compound, symmetry, method, formation energy [eV per atom]
rhombohedral In4SbAs3Ge4S4, R3m, DFT-r2SCAN, -0.20